{"formula": "SrBi2SnO6", "sg": "R3", "case": "In substituting for Sn, 1 in 4", "xc": "DFT-r2SCAN", "lattice constant a [Å]": 5.959, "lattice constant c [Å]": 15.44, "mean distance from the doped site to its 6 nearest neighbours [Å]": 2.224, "change in volume per atom [%]": 1.206}
{"formula": "PbBrI", "sg": "Pnma, orthorhombic", "case": "In-for-Pb substitution, site fraction 1/8", "xc": "DFT-PBEsol", "remark": "doubtful: the moment doesn't fit the electron count, so bands are partly filled on this k-mesh", "net spin moment of the cell [μB]": 0.788, "largest spin moment on one atom [μB]": 0.233}
{"formula": "ordered InAs0.375Sb0.625", "sg": "Cm, monoclinic", "xc": "N12", "theoretical band gap [eV]": 0.0}
{"formula": "RaB2PbO6", "sg": "R-3, rhombohedral", "case": "Al-for-B substitution, site fraction 1/8", "xc": "DFT-HSE06", "theoretical gap between filled and empty levels [eV]": 3.092}
{"formula": "EuCrO3", "sg": "Pnma", "case": "(001) surface, 8.0 Å film", "xc": "DFT-HSE06", "remark": "not the ground state", "net moment [μB/atom]": 1.8}
{"formula": "RuO2", "sg": "P42/mnm", "case": "Ge substituting for Ru, 1 in 8", "xc": "vdW-DF2", "density of states within about 0.4 eV of the Fermi level [states/eV per atom]": 0.658}
{"formula": "MgYAl4", "case": "(100) film, approximately 9 Å in thickness, {11-20}-oriented in the parent hexagonal frame, zinc in place of the outermost magnesium", "xc": "HSEsol", "remark": "doubtful", "density of states within about 0.2 eV of the Fermi level [states/eV per atom]": 0.339}
{"formula": "ScFeC2", "sg": "P4/nmm", "case": "Ni substituting for Fe, 1 in 8", "xc": "DFT-PBEsol", "density of states within about 0.4 eV of the Fermi level [states/eV per atom]": 0.468, "spin polarisation near the Fermi level [%]": -32.63, "net spin moment of the cell [μB]": 4.699, "largest spin moment on one atom [μB]": 1.210}
{"formula": "Mg3Y3AuCu2", "sg": "P-62m", "case": "(10-10) surface, 19.2 Å film", "xc": "rev-vdW-DF2", "remark": "doubtful: it includes the strain energy of another functional's geometry", "surface energy [J/m2]": 1.3}
{"formula": "Sr3AlO4F", "sg": "I4/mcm", "case": "La substituting for Sr (10-fold site), 1 in 12", "xc": "DFT-HSE06", "remark": "doubtful", "net spin moment of the cell [μB]": 0.500, "largest spin moment on one atom [μB]": 0.186}
{"formula": "WAl", "case": "(001) film, film thickness ~11 Å", "xc": "DFT (LDA)", "density of states within about 0.2 eV of the Fermi level [states/eV per atom]": 0.565}
{"formula": "MgAgCl3", "sg": "P21/m", "case": "neutral Cl vacancy (next to 3 Mg), 40-atom cell, from the pure elements", "xc": "DFT-PBEsol", "defect formation energy [eV]": 4.1}